Calculated properties

| formula | symmetry | method | hole mass (harmonic mean over directions) [m_e] |
|---|---|---|---|
| Al4 Ga1 In1 Se6 | Cm | r2SCAN+rVV10 | 1.363 |
| Hf4ZrSSe9 | P3m1 | r2SCAN+D3(BJ) | 0.291 |